Simulation summary

With DFT-r2SCAN, we obtain for Li2ZrSnSe4 (P2/m) an electronic density of states at the Fermi level N(EF) of 0.11 per eV per atom. With DFT-r2SCAN, we obtain for Pd7CuSb2 (I4/mmm, No. 139) an electronic density of states at the Fermi level N(EF) of 0.35 per eV per atom. Calculations on Fe3Zn5 (Cmmm, No. 65) with DFT-r2SCAN yield an electronic density of states at the Fermi level N(EF) of 0.33 per eV per atom. Calculations on Ba2Ag3InSb4 (P-4m2, No. 115) with r²SCAN+rVV10 yield an electronic density of states at the Fermi level N(EF) of 0.22 per eV per atom. Calculations on Ti6AuAl5 (P2/m) with DFT-r2SCAN yield an electronic density of states at the Fermi level N(EF) of 0.55 per eV per atom. With DFT-r2SCAN, we obtain for Sc4Zr2Ge3C3 (C2/c) an electronic density of states at the Fermi level N(EF) of 0.36 per eV per atom. With DFT-r2SCAN, we obtain for YMo2Ga2 (I4/mmm, No. 139) an electronic density of states at the Fermi level N(EF) of 0.28 per eV per atom. With DFT-r2SCAN, we obtain for BaAcPd2P2 (P-3m1, No. 164) an electronic density of states at the Fermi level N(EF) of 0.24 per eV per atom. With DFT-r2SCAN, we obtain for ZrHg2In (P4/mmm) an electronic density of states at the Fermi level N(EF) of 0.35 per eV per atom. Calculations on La4Co3Ge8 (Pmm2, No. 25) with DFT-r2SCAN yield an electronic density of states at the Fermi level N(EF) of 0.49 per eV per atom. Calculations on MgTiPd2Ga2 (P-3m1, No. 164) with DFT-r2SCAN yield an electronic density of states at the Fermi level N(EF) of 0.60 per eV per atom. With DFT-r2SCAN, we obtain for Y4RuAl12 (Im-3m) an electronic density of states at the Fermi level N(EF) of 0.43 per eV per atom. With DFT-r2SCAN, we obtain for Ca2Rh2Zn3Ga (Cm) an electronic density of states at the Fermi level N(EF) of 0.34 per eV per atom. Calculations on Rb2LaPaTe4 (P2/m, No. 10) with r²SCAN+rVV10 yield an electronic density of states at the Fermi level N(EF) of 0.28 per eV per atom. With DFT-r2SCAN, we obtain for Mg3Zr2NbN6 (C2/m, No. 12) an electronic density of states at the Fermi level N(EF) of 0.17 per eV per atom. With DFT-r2SCAN, we obtain for Y2PdPt4Si3 (P-4m2) an electronic density of states at the Fermi level N(EF) of 0.50 per eV per atom. Calculations on Pb2GeSbS5 (Cmc2_1, No. 36) with r²SCAN+rVV10 yield an electronic density of states at the Fermi level N(EF) of 0.11 per eV per atom. With DFT-r2SCAN, we obtain for FeRh3Zn2 (P4/mmm, No. 123) an electronic density of states at the Fermi level N(EF) of 0.28 per eV per atom. With DFT-r2SCAN, we obtain for Ba8Au3N (C222) an electronic density of states at the Fermi level N(EF) of 0.66 per eV per atom. Calculations on BiIn2CrS6 (P2_1/m, No. 11) with r²SCAN+rVV10 yield an electronic density of states at the Fermi level N(EF) of 0.092 per eV per atom. With DFT-r2SCAN, we obtain for NdCu2Si2 (I4/mmm, No. 139) an electronic density of states at the Fermi level N(EF) of 0.24 per eV per atom. Calculations on Ti5Ta5Nb2 (P-1, No. 2) with DFT-r2SCAN yield an electronic density of states at the Fermi level N(EF) of 1.52 per eV per atom. Calculations on MgPt15Zn4 (P4/mmm) with DFT-r2SCAN yield an electronic density of states at the Fermi level N(EF) of 0.91 per eV per atom. With DFT-r2SCAN, we obtain for SrScCu10 (Pmmm) an electronic density of states at the Fermi level N(EF) of 0.49 per eV per atom. Calculations on Ca5Ag6In (Immm) with DFT-r2SCAN yield an electronic density of states at the Fermi level N(EF) of 0.52 per eV per atom. Calculations on BaInBi2 (P4/mmm) with r²SCAN+rVV10 yield an electronic density of states at the Fermi level N(EF) of 0.41 per eV per atom. Calculations on Sr3Pt4Al4 (I-43m) with DFT-r2SCAN yield an electronic density of states at the Fermi level N(EF) of 0.46 per eV per atom. With DFT-r2SCAN, we obtain for Sc8Rh (I4/mmm, No. 139) an electronic density of states at the Fermi level N(EF) of 1.01 per eV per atom. Calculations on MgZr4Ru5 (P4/mmm, No. 123) with DFT-r2SCAN yield an electronic density of states at the Fermi level N(EF) of 0.37 per eV per atom. Calculations on Ca2In8Al (P4/mmm, No. 123) with DFT-r2SCAN yield an electronic density of states at the Fermi level N(EF) of 0.39 per eV per atom. Calculations on GdCoAl5 (P4/mmm, No. 123) with DFT-r2SCAN yield an electronic density of states at the Fermi level N(EF) of 0.24 per eV per atom. With DFT-r2SCAN, we obtain for NiPd3 (I4/mmm, No. 139) an electronic density of states at the Fermi level N(EF) of 1.07 per eV per atom.